First-principles data

crystal	space group	case	theory	remark	result
B-Ta2O5	C2/c	Au in an interstitial position (Au_i)	r2SCAN with HSE06 band edges	a further charge may be stable; a lower state may be missing	highest stable charge state 5 e; lowest stable charge state 1 e
1 ML H(fcc)/Ru(0001)	-	C atom (in CH4, which has no bond to the surface; bonded to 4 H) of reacted AlMe2(OiPr) (split into C4H10AlO (on Ru) and CH4 (with H from the slab, with no bond to the surface)), θ = 0.99 nm⁻²	PBEsol ΔSCF on r2SCAN+rVV10 geometries	not checked against measurements; other products may be lower; the hole is probably overscreened in this small cell	C 1s binding energy shift relative to C bonded to 3 H and Al in gas-phase dimethylaluminum isopropoxide, after adding the work function of the adsorbate-free surface -0.11 eV
InP	F-43m	tensile loading in the [110] direction, uniaxial stress state	r²SCAN	-	lateral strain ε_lat normal to the plane containing the load axis and [001] at 26.2% longitudinal tensile strain 0.8 %; lateral strain ε_lat normal to the plane containing the load axis and [001] at 27.5% longitudinal tensile strain 0.6 %
substrate-free TiO2 film (tetragonal rutile, P42/mnm) with (101) orientation and 2 layers of cations	-	clean surface	one-shot HSE06 on r2SCAN+rVV10 orbitals and geometries	not checked against measurements; these methods wrongly put other TiO2 phases below rutile	energy difference ΔE relative to the bulk tetragonal rutile (P42/mnm) phase 747.0 meV per cation